First-principles data

TASK run on P vacancy near the pseudomorphic In0.5Ga0.5P/GaAs(001) interface, z = 0.7 Å into In0.5Ga0.5P, with z = 0 at interface 1, site surrounded by 3 Ga and 1 In nearest neighbours (remark: one site in one model; shallow levels aren't counted; includes a wider rearrangement of the stack) finished: stable charge with the Fermi level at the VBM of GaAs = 1 e, stable charge with the Fermi level at the CBM of GaAs = -3 e